Computed values

amorphous TiSi2O6, one Cl2 molecule, at one cell's bottleneck, in a ring of 4 Ti, 5 Si and 9 O atoms, centred 2.2 Å from the nearest atom of the undisturbed glass, closest contact Cl to O 2.61 Å by r2SCAN+rVV10 (remark: a learned potential made the glass; bonds of the glass change; for the intact gas, which may also react with the glass; counted from a lower form of the glass; a lower path may be missing) → hop length 1.7 Å, maximum net displacement of a glass atom in the jump over the barrier 0.9 Å, barrier height of that single hop above the higher of its two minima, at coarser numerical settings 0.66 eV, single-hop migration barrier from the deeper site (coarser settings) 0.95 eV
sp²-bonded a-BN, reaction B-N + HBr → B-Br + H-N of one molecule with one B-N bond, at one 1.44 Å bond picked as typical, with the attacked B bonded to 3 N, and the leaving N to 3 B at angles of 110° and 119° to the bond by transition-state theory on r2SCAN+rVV10 (remark: not checked against measurements; the glass is a bond-switching model; the highest of 3 saddles; no tunnelling or back reaction) → log₁₀(k_0/s⁻¹) at 25 °C, with the zero-point term absorbed into the prefactor k_0 13.1, log10(k/s⁻¹) at 400 °C, with the molecule already next to the bond -4.8, log10 of the number of reactions per bond per second at 400 °C when equilibrated with the gas at 1 bar -16.3, log₁₀(k_0/s⁻¹) at 400 °C, with the zero-point term absorbed into the prefactor k_0 12.6, log10(k/s⁻¹) at 900 °C, with the molecule already next to the bond 2.4, log10 of the number of reactions per bond per second at 900 °C when equilibrated with the gas at 1 bar -7.2
bare monoclinic-phase HfO2 (001) substrate, surface Hf atom (bonded to 4 O, and to 2 Cl of the adsorbate; 0.5 Å below the adsorbate-free surface's top heavy atom) beside intact adsorbed Cl2, coverage 0.95 per nm² by PBEsol ΔSCF on r2SCAN+rVV10 geometries (remark: its lab check passed, but had no case like this; the surface is metastable, as it has a lower form; partly dissociated, with a bond stretched by over 18%; at best metastable, as a reacted form is lower; a bond of the surface opens; less sure for a transition metal in a compound) → Hf 4f7/2 CLS relative to the substrate component 0.18 eV
the reaction HfBr4(g) + 2 SiH4(g) → HfSi2(s) + 2 H2(g) + 4 HBr(g) by RPBE//rev-vdW-DF2 (remark: this method missed its lab check, putting depositions too far uphill) → electronic contribution to the reaction energy 3.92 eV, Gibbs free energy of reaction at 200 °C and 1 bar partial pressure of each gas 2.17 eV, Gibbs free energy of reaction at 300 °C and 1 bar partial pressure of each gas 1.84 eV, Gibbs free energy of reaction at 400 °C and 1 bar partial pressure of each gas 1.50 eV
the aqueous cleavage of the Si-O bond of Si(OH)2F-OH by H2F3⁻, 3 further explicit waters, etchant at 1 mol/L, associative path by ωB97M-V/SMD//B3LYP-D4 (remark: this method missed its lab check) → in vacuo electronic energy contribution to the free energy of activation at 25 °C -114.4 kJ/mol, ΔΔG‡_solv (continuum model, 25 °C) 71.6 kJ/mol, zero-point vibrational energy (ZPVE) contribution to the Gibbs energy of activation at 25 °C 15.1 kJ/mol, thermal enthalpy component of the free energy barrier at 25 °C -2.9 kJ/mol, entropic contribution (−TΔS‡) to the Gibbs free energy of activation at 25 °C 59.4 kJ/mol
pristine Mo(110), band of the antisymmetric C-H stretch of CH3 bonded to Mo and Si (2 modes per cell) at the reacting site before the step F* + SiMe3* → SiMe3F (earlier: SiMe3F dissociates at its bond to F), 1.1 nm² cell by r2SCAN+rVV10 (remark: not checked against measurements) → IR intensity per cell from the dynamic dipole normal to the surface 0.0 km/mol
wurtzite AlN [P6_3mc], B(Al)–Ca(Al) complex, charge +1, spin 1, about C1 symmetry, nucleus: Al with 4 N at 1.83 to 1.91 Å, 1.91 Å from the atom with the most spin by PBEsol on HSE06 geometries (remark: the isotropic part lacks core polarization) → ²⁷Al Fermi contact coupling A_iso -11.6 MHz, ²⁷Al anisotropic hyperfine constant b (A∥ = a + 2b) 0.47 MHz
monoclinic O2Zr [P2_1/c], Ti(Zr)–V(O) complex, charge +1, spin 1/2, on the O site with 3 Zr at a mean 2.09 Å, about C1 symmetry, nucleus: O with 1 Ti at 1.95 Å and 2 Zr at 2.11 to 2.17 Å, 1.95 Å from the atom with the most spin by r2SCAN on HSE06 geometries (remark: the sign means little, as η is near 1) → ¹⁷O nuclear quadrupole coupling e²Qq/h -1.27 MHz